crystal  space group  method  theoretical density [g/cm³]  energy above the convex hull of competing phases [meV/atom]  cohesive energy E_c [eV per atom]  electronic density of states at the Fermi level N(E_F) [per eV per atom]
CaRh6Si3Sb  P-6m2  r2SCAN meta-GGA  8.47  79  5.46  0.31